First-principles data

r²SCAN gives an O atom (neighbours Zn at 1.95 Å (which has 4 O), Zn at 2.11 Å (4 O), In at 2.11 Å (6 O), In at 2.13 Å (5 O); 2.34 Å from the defect) at interstitial H (charge -1; as H on metal; nearest metals Zn at 1.6 Å, Zn at 1.7 Å, Zn at 2.9 Å, Zn at 3.1 Å and In at 3.3 Å) in a-InGaZnO4 at a low density of 5.53 g/cm³ (remark: such values missed their lab check; a learned potential made the glass; usually not the lowest form at this charge; the sign means little, as η is near 1) a quadrupole coupling C_Q of ¹⁷O of -1.78 MHz and a field-gradient asymmetry η of 0.89.
transition-state theory on rev-vdW-DF2//r2SCAN+rVV10 predicts that the reaction O-H* + Ru(acac)2(CO)2 → O-Ru(acac)(CO)2* + Hacac (Ru(acac)2(CO)2 = bis(acetylacetonato)dicarbonylruthenium) at a full inhibitor layer of bis(dimethylamino)dimethylsilane (bound by SiMe2(NMe2)2 + H* → SiC4H12N* + C2H7N; 0.7 per nm²) on methylated a-SiO2 representing SiOCH, with surface densities of 2.8 nm⁻² for Si-CH3 and 1.4 nm⁻² for OH (surface cell area 1.45 nm², p = 10 Pa) (remark: not checked against measurements; from a constrained structure, not a true saddle; one patch of a glass that a learned potential made; the slab may have a lower form; with estimated vibrations) has a Arrhenius activation energy of the reaction from the adsorbed state (250 °C) of 1.39 eV, a log10 of the rate constant of the reaction from the adsorbed state in s⁻¹ (250 °C) of -1.7, a log10 of the reverse rate constant in s⁻¹ (250 °C) of 10.3 and a log10 of the reaction probability per collision (250 °C) of -15.6.